Calculated properties

Crystal & Space group & Theory & Fermi-level density of states [per eV per atom] \\
\hline
AlMoGe & P3$_{2}$12 & r²SCAN & 0.65 \\